Simulation summary

Ag$_{2}$SbTe$_{2}$Se(010) (Cmc2$_{1}$, orthorhombic), 10.8 Å slab by DFT (PBEsol) → work function 4.86 eV
stannite-type copper cadmium tin selenide, manganese substitutional on copper (Mn$_{\mathrm{Cu}}$), site fraction 1/10 by r2SCAN meta-GGA (remark: doubtful: the moment doesn't fit the electron count, so bands are partly filled on this k-mesh) → net spin moment of the cell 4.38 μB, largest spin moment on one atom 4.371 μB
Al$_{5}$AsSb$_{4}$ (Imm2, orthorhombic), neutral antimony monovacancy (V$_{\mathrm{Sb}}$) (site 1 of 2), supercell of 50 atoms by HISS (remark: doubtful) → calculated widest gap near the Fermi level 0.561 eV
CaAl$_{2}$O$_{4}$ (monocalcium aluminate) (P2$_{1}$/m, monoclinic), mercury substitutional on aluminum (Hg$_{\mathrm{Al}}$) (site 2 of 2), site fraction 1/16 by rev-vdW-DF2 (remark: doubtful: it includes the strain energy of another functional's geometry) → substitution energy 10.98 eV
FeYF$_{6}$(100) (C2/m, monoclinic), 10.5 Å slab by HISS → electron affinity 6.26 eV
Al$_{5}$Ir$_{6}$Zr(010) (Cmmm, orthorhombic), 12.5 Å slab by SCAN+rVV10 → calculated band gap 0.00 eV
Ni$_{2}$PtCo$_{3}$(110) (C2/m, monoclinic), 9.7 Å slab by DFT (PBEsol) → magnetic moment 1.18 μB per atom
In$_{6}$Se$_{3}$S$_{2}$ (C2/m, monoclinic), neutral sulfur monovacancy (V$_{\mathrm{S}}$), 33-atom supercell, elemental reference states by PET-OMAD-S (machine-learned potential) → formation energy 1.45 eV
Sn$_{3}$Ag$_{5}$Au$_{3}$Pd (P3m1, trigonal), platinum substitutional on palladium (Pt$_{\mathrm{Pd}}$), site fraction 1/4 by PET-OMAD-S (machine-learned potential) → substitution energy 0.23 eV
Ga$_{2}$AuRh$_{4}$Fe (P4/mmm, tetragonal), neutral iron-on-gold antisite defect (Fe$_{\mathrm{Au}}$), 32-atom supercell, elemental reference states by DFT (PBEsol) → formation energy -0.40 eV
Ir$_{6}$ZrHfGe$_{8}$ (Cm, monoclinic) by SCAN+rVV10 (remark: doubtful: it includes the strain energy of another functional's geometry) → energy of mixing from ZrIr3Ge4 and HfIr3Ge4 in the Pm structure 0.288 meV/atom
IrSr$_{4}$O$_{6}$ (R-3c, rhombohedral) by BLYP → largest spin moment on one atom 0.547 μB
RuPt2Ni2Al5 (P4mm), (110) surface, 8.5 Å film by r2SCAN meta-GGA → calculated band gap 0.00 eV
AlYCO (P6$_{3}$mc, hexagonal), silicon substitutional on carbon (Si$_{\mathrm{C}}$), site fraction 1/8 by DFT (PBEsol) → calculated widest gap near the Fermi level 0.643 eV, calculated gap between filled and empty levels 0.643 eV
AlPtLu (Pnma, orthorhombic) by MACE-MPA-0 (machine-learned potential) → formation energy -1.20 eV per atom
Li3CuCl4 (R3m), (11-20) surface, 5.7 Å film by HSE06 hybrid DFT → calculated smallest direct gap 4.555 eV